{"formula": "C10H20O6", "sg": "P21", "xc": "r²SCAN+rVV10", "distance to the next valence band [eV]": 0.00}
{"formula": "C14H9BrO3S", "sg": "P21", "xc": "r²SCAN+rVV10", "distance to the next valence band [eV]": 0.00}
{"formula": "Rb2MoSe4", "sg": "Pnma", "xc": "r²SCAN+rVV10", "distance to the next valence band [eV]": 0.00}
{"formula": "KHo(CO3)2", "sg": "C2/c", "xc": "r²SCAN", "distance to the next valence band [eV]": 0.39}
{"formula": "KAgZnCl4", "sg": "P21/m", "xc": "r²SCAN+rVV10", "distance to the next valence band [eV]": 0.00}
{"formula": "Tl2CaBr4", "sg": "Pbam", "xc": "r²SCAN+rVV10", "distance to the next valence band [eV]": 0.00}
{"formula": "RbNi2Se3", "sg": "R-3m", "xc": "r²SCAN", "distance to the next valence band [eV]": 0.00}
{"formula": "GaTaO4", "sg": "Pbcn", "xc": "r²SCAN", "distance to the next valence band [eV]": 0.00}
{"formula": "C8H7N3", "sg": "P21/c", "xc": "r²SCAN+rVV10", "distance to the next valence band [eV]": 0.00}
{"formula": "MgSc2Se4", "sg": "I-42d", "xc": "r²SCAN", "distance to the next valence band [eV]": 0.25}
{"formula": "BaAg2PdF6", "sg": "C2/m", "xc": "r²SCAN", "distance to the next valence band [eV]": 0.43}
{"formula": "K4La3BiS8", "sg": "R-3m", "xc": "r²SCAN+rVV10", "distance to the next valence band [eV]": 0.24}
{"formula": "Ba6Er2Ga4O15", "sg": "P2/c", "xc": "r²SCAN", "distance to the next valence band [eV]": 0.00}
{"formula": "K3AcSb2O6", "sg": "P-3m1", "xc": "r²SCAN", "distance to the next valence band [eV]": 0.31}
{"formula": "TlBa2InO5", "sg": "Ima2", "xc": "r²SCAN", "distance to the next valence band [eV]": 0.48}
{"formula": "AuInS", "sg": "P21/c", "xc": "r²SCAN", "distance to the next valence band [eV]": 0.15}
{"formula": "Sr3PoO6", "sg": "P21/c", "xc": "r²SCAN", "distance to the next valence band [eV]": 0.00}
{"formula": "AlNbO4", "sg": "I41md", "xc": "r²SCAN", "distance to the next valence band [eV]": 0.68}
{"formula": "AgIn(SeO4)2", "sg": "R-3", "xc": "r²SCAN", "distance to the next valence band [eV]": 0.00}
{"formula": "Rb2Ni3S4", "sg": "Fmmm", "xc": "r²SCAN", "distance to the next valence band [eV]": 0.13}
{"formula": "MgZnSnSe4", "sg": "I-4", "xc": "r²SCAN+rVV10", "distance to the next valence band [eV]": 0.00}
{"formula": "RaSe2", "sg": "C2/c", "xc": "r²SCAN+rVV10", "distance to the next valence band [eV]": 0.15}
{"formula": "C12H11N5O2S", "sg": "Pc", "xc": "r²SCAN+rVV10", "distance to the next valence band [eV]": 0.07}
{"formula": "C23H16S", "sg": "P-1", "xc": "r²SCAN+rVV10", "distance to the next valence band [eV]": 0.00}
{"formula": "epsilon-Bi2O3", "sg": "Pccn", "xc": "r²SCAN", "distance to the next valence band [eV]": 0.10}
{"formula": "Rb2SrCaF6", "sg": "P21/c", "xc": "r²SCAN", "distance to the next valence band [eV]": 0.00}
{"formula": "Li2YScPd2Sn2", "sg": "P-4m2", "xc": "r²SCAN", "distance to the next valence band [eV]": 0.22}
{"formula": "PbSn3Te4", "sg": "Cmmm", "xc": "r²SCAN+rVV10", "distance to the next valence band [eV]": 0.28}
{"formula": "C10H11Cl2N3Pd", "sg": "P-1", "xc": "r²SCAN+rVV10", "distance to the next valence band [eV]": 0.03}
{"formula": "RbTlB2Cl8", "sg": "P-3", "xc": "r²SCAN+rVV10", "distance to the next valence band [eV]": 0.02}
{"formula": "Rb(HF)(H2PO4)", "sg": "Pna21", "xc": "r²SCAN", "distance to the next valence band [eV]": 0.00}
{"formula": "ThSnTe3", "sg": "P21/m", "xc": "r²SCAN+rVV10", "distance to the next valence band [eV]": 0.58}